[HSE06 on r²SCAN geometries] pristine Si(100) in the p(2×2) buckled-dimer reconstruction after an uptake of 0.8 HCl nm⁻², recoil ejection of Cl from the surface, kick along the outward normal to the Cl atom, which has 1 Cl-Si bond to the surface and is outermost, 1.18 nm² cell at 0 K (remark: the same calculation in r2SCAN missed its lab check on differences between elements' cohesive energies): energy cost of removing a neutral chlorine atom with all atomic positions fixed = 4.13 eV